Ta at the Σ7 (0001) twist grain boundary in hcp Ru, most stable site, one solute atom per 1.33 nm²; r2SCAN; shortest Ta–Ru interatomic distance involving the solute 2.60 Å; Bader partial charge of the Ta impurity atom 1.38 e; atomic volume of the Ta solute (Voronoi) 14.5 Å³